{"compound": "MgAgCuIn", "space_group": "F-43m", "system": "(110) surface, 6.9 Å film", "method": "DFT (PBEsol)", "remark": "doubtful: the cells may differ in a second way, such as a distortion that only some of them made, so their differences needn't come from the stated change", "surface energy γ [J/m2]": 0.9}
{"compound": "monoclinic Cd₄Sr₂CaBa", "space_group": "Pm, #6", "method": "HSE06 hybrid DFT", "DOS within ~0.4 eV of E_F [states/eV per atom]": 0.719, "mixing enthalpy with respect to R3m BaSrCd₂ and R3m CaSrCd₂ [meV atom⁻¹]": 3.233}
{"compound": "orthorhombic PbSr₂", "space_group": "Pnma, #62", "method": "DFT-LDA", "calculated energy gap [eV]": 0.0}
{"compound": "tetragonal In₅Ag", "space_group": "P4/mmm, #123", "system": "cadmium substituting for indium (Cd_{In}) (site 3 of 3), 1 out of 20", "method": "vdW-DF2", "DOS within ~0.4 eV of E_F [states/eV per atom]": 0.444}
{"compound": "cubic Zn₆W", "space_group": "Fm3̄m, #225", "system": "neutral tungsten vacancy (V_{W}), 28-atom supercell", "method": "r2SCAN meta-GGA", "DOS within ~0.4 eV of E_F [states/eV per atom]": 0.279}
{"compound": "Pt2SnSi2", "space_group": "P63/mmc", "system": "As substituting for Sn, 1 in 8", "method": "HSE06 hybrid DFT", "remark": "doubtful: it includes the strain energy of another functional's geometry", "substitutional energy [eV]": 0.9}
{"compound": "Ba2Ga3Al4Ge", "space_group": "P-4m2", "system": "Cu substituting for Ge, 1 in 4", "method": "r2SCAN meta-GGA", "substitutional energy [eV]": 0.4}
{"compound": "tetragonal PdPt₃Sr₂Si₄", "space_group": "P4̄m2, #115", "method": "r2SCAN meta-GGA", "lattice parameter along the a axis [Å]": 4.313, "c lattice constant [Å]": 9.867}
{"compound": "Ta3Cu2", "space_group": "I4/mmm", "system": "neutral Cu vacancy, 25-atom cell", "method": "r²SCAN+SOC", "DOS within ~0.4 eV of E_F [states/eV per atom]": 0.576}
{"compound": "NbMo6", "space_group": "R-3m", "system": "(10-11) surface, 7.6 Å film", "method": "DFT (PBEsol)", "DOS within ~0.2 eV of E_F [states/eV per atom]": 0.953}
{"compound": "(110) tetragonal Al₃Ni₂Nb surface", "space_group": "P4/mmm, #123", "system": "slab thickness = 4.0 Å", "method": "r2SCAN meta-GGA", "surface energy γ [J/m2]": 1.9}
{"compound": "trigonal GeSi₂", "space_group": "P3̄m1, #164", "system": "phosphorus substituting for germanium (P_{Ge}) (next to 4 Ge), 1 out of 16", "method": "HSE06 hybrid DFT", "remark": "doubtful: it includes the strain energy of another functional's geometry", "substitutional energy [eV]": 0.6}
{"compound": "(001) triclinic Mo₆Nb₂Ti surface", "space_group": "P1̄, #2", "system": "slab thickness = 15.1 Å", "method": "r2SCAN meta-GGA", "surface energy γ [J/m2]": 3.0}
{"compound": "monoclinic Sn₃GeSi₆", "space_group": "Cm, #8", "system": "phosphorus substituting for silicon (P_{Si}) (site 3 of 6), 1 out of 18", "method": "r2SCAN meta-GGA", "substitutional energy [eV]": 0.4}
{"compound": "(110) tetragonal CaBa₅ surface", "space_group": "P4/mmm, #123", "system": "slab thickness = 10.3 Å", "method": "vdW-DF2", "calculated energy gap [eV]": 0.0}
{"compound": "Mo₂SSe₂Te", "system": "atomically thin sheet", "method": "HISS", "remark": "doubtful", "E_vac − E_CBM [eV]": 3.6}
{"compound": "monoclinic Au₃Ni", "space_group": "C2/m, #12", "system": "manganese substituting for nickel (Mn_{Ni}), 1 out of 8", "method": "DFT (PBEsol)", "DOS within ~0.4 eV of E_F [states/eV per atom]": 0.695, "degree of spin polarisation around E_F [%]": -3.36, "cell spin magnetic moment [μB]": 4.294, "highest spin moment of any atom [μB]": 4.116}
{"compound": "monoclinic PdCu₃Sr₄", "space_group": "Pm, #6", "method": "DFT-LDA", "remark": "doubtful: it includes the strain energy of another functional's geometry", "E_form [eV/atom]": -0.2}
{"compound": "tetragonal ZnCd₄Se₅", "space_group": "I4̄, #82", "method": "Stillinger-Weber (force field)", "volume [Å^3/atom]": 27}
{"compound": "rhombohedral In₄MnCaSe₈", "space_group": "R3m, #160", "method": "r2SCAN meta-GGA", "lattice parameter along the a axis [Å]": 8.164, "c lattice constant [Å]": 19.79}
{"compound": "hexagonal Cu₃P", "system": "neutral copper vacancy (V_{Cu}) (site 4 of 4), 24-atom supercell", "method": "DFT (PBEsol)", "DOS within ~0.4 eV of E_F [states/eV per atom]": 0.179}
{"compound": "(101) tetragonal Nb₅S₄ surface", "space_group": "I4/m, #87", "system": "slab thickness = 9.3 Å", "method": "HSE06 hybrid DFT", "workfunction [eV]": 3.6}
{"compound": "(100) orthorhombic Nb₃AsP₂ surface", "space_group": "Fdd2, #43", "system": "slab thickness = 5.9 Å", "method": "r2SCAN meta-GGA", "remark": "doubtful: it includes the strain energy of another functional's geometry", "surface energy γ [J/m2]": 2.1}
{"compound": "RbKAuSb", "space_group": "Amm2", "method": "HSE06 hybrid DFT", "calculated widest gap in the density of states around E_F [eV]": 1.500, "calculated highest occupied to lowest unoccupied eigenvalue gap [eV]": 1.500}